Computed values

hybrid DFT (HSE06) predicts that Mg3N4W (space group C2/m) (biaxial ε_∥ = -0.5%, (001) plane) has a calculated E_g of 2.94 eV.

hybrid DFT (HSE06) predicts that La2Mg (space group I4/mmm) (at a pressure of 4.5 GPa) has a calculated E_g of 0.00 eV.

r2SCAN+rVV10 gives TiSi2-type titanium digermanide (+2% [100] uniaxial strain) a calculated E_g of 0.00 eV. As measured, unstrained TiGe2 (Fddd) has a band gap of 0 eV (metallic, no gap).

hybrid DFT (HSE06) predicts that Bi5InTa3 (space group P6/mmm) (biaxial ε_∥ = -3%, (10-10) plane) has a calculated E_g of 0.00 eV.

DD-RSH-CAM predicts that C14H9I (space group Pnma) (at a pressure of 6 GPa) has a calculated E_g of 3.36 eV.

hybrid DFT (HSE06) predicts that B8P6SbAs (space group Amm2) (-1.2% uniaxial strain along [001]) has a calculated E_g of 1.64 eV.

vdW-DF-C09 predicts that RuCo2PtRh2Al6 (space group Pmm2) has a calculated E_g of 0.00 eV.

DFT (r2SCAN) gives CoGeSiY (space group Cmcm) a calculated E_g of 0.00 eV.

GW (G0W0 from PBEsol) gives BiLi6O8Ta (space group Fmm2) a calculated E_g of 4.29 eV.

rev-vdW-DF2 gives MoCl6 (space group P-31m) (at 2 GPa) a calculated E_g of 0.76 eV.

DFT (PBEsol) gives HfN2Y (space group R-3m) a calculated E_g of 0.00 eV.

hybrid DFT (HSE06) gives Sr5Ba (space group P4/mmm) (on the lattice of Sr5Ca) a calculated E_g of 0.00 eV.